amorphous InGaZnO4 of low density (5.53 g/cm³), In atom (with a share of the trapped electrons; neighbours O at 2.15, 2.21 and 2.26 Å; nearest metal Zn at 3.05 Å; 1.56 Å from the defect) at an O vacancy (charge 0; the missing O was bonded to 2 In and 1 Zn; nearest metals In at 1.6 Å, In at 1.9 Å, Zn at 3.4 Å, Zn at 3.4 Å and Zn at 3.5 Å) by r2SCAN (remark: not checked against measurements; a learned potential made the glass; with the core hole its sign may differ) → initial-state ΔBE(In 1s) vs. the In mean in the defect-free film 0.48 eV, ΔEB(In 1s, initial state) with respect to the same site in the defect-free cell 0.62 eV